Simulation summary

Within r2SCAN, a (001) slab of Ba4Zn2O [#129] (remark: on the BaO side of (001), N next to Ba, H to O) is found to have an energy of NH3's fragments side by side in r2SCAN of -0.54 eV.
Zr5Pb2B8 [P-6m2] was studied in r2SCAN, where its shear modulus equals 97 GPa and its Young's modulus equals 227 GPa.
Within HSE06, Ce4PtO9 [#69] is found to have a calculated band gap of 2.1 eV.
Lithium incorporated on the zinc sublattice (Li_Zn) in Zn2PCl [#122] was studied in derived from HSE06, and from the study of a defect (r²SCAN, against HSE06's band edges), where its distance of the dopant's acceptor level from the nearer band edge equals 1.22 eV.
Within the study of adsorption in BEEF-vdW (on RPBE's structures), a (001) slab of tetragonal MnFeAs [#129] (slab: large) is found to have a spread of the adsorption energy of CO over BEEF-vdW's ensemble of 0.22 eV.
Within r2SCAN, Nd6O7Se2 [#164] is found to have a density of 6.94 g/cm³ and an energy above competing phases of 11 meV/atom.
Within r2SCAN, ScMg4NbRh4 [#65] is found to have a magnetic moment of 0.0 μB per atom.
A (100) slab of In2SeS2 [#109] was studied in r2SCAN, where its surface energy equals 0.5 J/m².
Within r2SCAN, Zn3Ga4Ge6N14 [#143] is found to have a volume of 12 Å³ per atom.
Within HSE06, LiSr2Zn2GaN4 [#12] is found to have a calculated least direct gap of 1.92 eV and a calculated band gap with spin-orbit coupling of 1.92 eV.
Within r²SCAN+U, Ba16Cu7ThHfTe7O48 [#123] is found to have a shear modulus of 65 GPa and a Young's modulus of 165 GPa.
A (001) slab of LaB2C [#55] was studied in r2SCAN, where its surface energy equals 1.6 J/m².
Within r²SCAN+rVV10, Ca2BeSb2 [#122] is found to have a density of 4.28 g/cm³, an energy above competing phases of -17 meV/atom and a cohesive energy of 3.67 eV/atom.
The (100) surface of MgO [Fm-3m] was studied in the study of adsorption in HSE06 (starting from r²SCAN's structures), where its adsorption energy of F by HSE06 equals 2.01 eV.
Bi12MoSb11Te36 [#1] was studied in r²SCAN+rVV10, where its calculated band gap equals 0.5 eV.
CaMgSeS [#160] was studied in HSE06, where its calculated least direct gap equals 4.07 eV and its calculated band gap with spin-orbit coupling equals 3.35 eV.
A (112) slab of YPdIn2 [#63] was studied in r2SCAN, where its surface energy equals 1.1 J/m².
AlTi9N12 [C2/m] was studied in r2SCAN, where its bulk modulus equals 246 GPa.
Within HSE06, Ac16Ga8AsN23 [#3] is found to have a calculated band gap of 2.0 eV.
The (302) surface of Sr2LaCu2ZnSi3 [Cmcm] was studied in LDA, where its surface energy equals 1.1 J/m².
Sc3O [#164] was studied in SCAN (remark: the magnetic order is undecided), where its magnetic moment equals 0.2 μB per atom.
Y4O4TeF2 [#166] was studied in G0W0 from r²SCAN (with r²SCAN's spin-orbit coupling added), where its calculated least direct gap by G0W0 with spin-orbit coupling equals 2.14 eV and its calculated excess of the least direct gap over the band gap by G0W0 with spin-orbit coupling equals 0.00 eV.
Within r2SCAN, Tl32BiO3(PO4)(P2O7)7 [#156] is found to have a volume of 17 Å³ per atom.
Cs3Sr2Ni8Ge8 [P4/mmm] was studied in r²SCAN+rVV10, where its calculated band gap equals 0.0 eV.